Simulation summary

r2SCAN meta-GGA predicts that the H-N pair (interstitial H and interstitial N) in molybdenum (Im-3m, no. 229) (108-site supercell, 3.03 Å apart, sharing 1 host neighbour, H beside 4 Mo, N beside 6 Mo) has a change in total relaxation volume on association of the two defects of 0.0 Å3, a maximum host-atom displacement of 0.36 Å, a H Bader charge of -0.52 e, a nearest H–Mo separation of 1.82 Å, a N Bader charge of -1.51 e and a nearest N–Mo separation of 1.94 Å.